First-principles data

PBEsol run on WSi₂ (I4/mmm), random distribution of Si on the W sublattice, 3.2 defects per 100 lattice sites, i.e. 10% of the W sublattice finished: density = 9.25 g/cm³, volume change from the perfect crystal with as many sites (uncertain by 0.5 points or more) = 0.9 %
r2SCAN+rVV10 run on monoclinic ZrO₂, space group P21/c, doped with lead (9.38% of cation sites) and containing 4.69% compensating oxygen vacancies, fully relaxed, single Zr₂₉Pb₃O₆₁ SQS finished: density = 6.259 g/cm³, effective polar phonon frequency = 324 cm-1
r2SCAN+rVV10 run on Ge-doped monoclinic Hf₀.₅Zr₀.₅O₂ (P21/c) with 6.25% of cation sites substituted, lattice-matched to the polar phase's (111) plane under -2% biaxial strain, own minimum-energy orientation, cation disorder from a single Hf₁₅Zr₁₅Ge₂O₆₄ SQS (remark: the monoclinic phase is strongly distorted) finished: density = 7.895 g/cm³, effective polar phonon frequency = 320 cm-1
PBEsol run on NiAl in the amorphous state, formed by rapid cooling of the melt (remark: a learned potential made the glass) finished: density = 5.73 g/cm³, volume change from the Pm-3m crystal with as many atoms (uncertain by 0.5 points or more) = 6.4 %
r2SCAN+rVV10 run on monoclinic ZrO₂, space group P21/c, doped with dysprosium (12.5% of cation sites) and containing 3.12% compensating oxygen vacancies, fully relaxed, single Zr₂₈Dy₄O₆₂ SQS finished: density = 6.092 g/cm³, effective polar phonon frequency = 336 cm-1
r2SCAN+rVV10 run on polar orthorhombic (Pca21) Hf0.5Zr0.5O2 with Ti on 6.25% of the cation sites, (111) film at -1% biaxial strain, one quasi-random Hf15Zr15Ti2O64 cell finished: density = 8.172 g/cm³, effective polar phonon frequency = 310 cm-1
rev-vdW-DF2 run on solid Nb(acac)(OEt)4, molecular crystal, space group P21/c, 4 formula units per primitive cell, hypothetical packing copied from the Ta analogue finished: density = 1.424 g/cm³, lattice constant along the unique axis = 14.825 Å
r2SCAN+rVV10 run on tetragonal (P42/nmc) Hf0.5Zr0.5O2 with W on 6.25% of the cation sites and compensating vacancies on 3.12% of the cation sites, stress-free, one quasi-random Zr15Hf14W2O64 cell (remark: the tetragonal cell is distorted, and is tetragonal only on average) finished: density = 8.130 g/cm³, effective polar phonon frequency = 230 cm-1
PBEsol run on CuAl2 (I4/mcm), randomly placed interstitial N atoms, 2.9 per 100 lattice sites finished: density = 4.48 g/cm³, volume change from the perfect crystal with as many sites (uncertain by 0.5 points or more) = 1.3 %
r2SCAN+rVV10 run on Si-doped wurtzite Al₀.₇₅Sc₀.₂₅N with Si on 6.25% of cation sites and charge-compensating vacancies on 2.08% of cation sites, (0001) film, εxx = εyy = 0%, single SQS cell (Al₃₂Sc₁₂Si₃N₄₈) finished: density = 3.349 g/cm³, effective polar phonon frequency (perpendicular to c) = 617 cm-1, effective polar phonon frequency (along c) = 511 cm-1
r2SCAN+rVV10 run on Gd-doped tetragonal (P42/nmc) HfO₂ with Gd on 12.5% of cation sites and compensating vacancies on 3.12% of O sites, lattice-matched to the polar phase's (001) plane under -2% biaxial strain, own minimum-energy orientation, cation disorder from a single Hf₂₈Gd₄O₆₂ SQS (remark: the tetragonal cell is distorted, and is tetragonal only on average) finished: density = 10.378 g/cm³, effective polar phonon frequency = 253 cm-1
r2SCAN+rVV10 run on polar orthorhombic (Pca21) ZrO2 with Lu on 6.25% of the cation sites and Ta on 6.25% of the cation sites, stress-free, one quasi-random Zr28Lu2Ta2O64 cell finished: density = 6.572 g/cm³, effective polar phonon frequency = 304 cm-1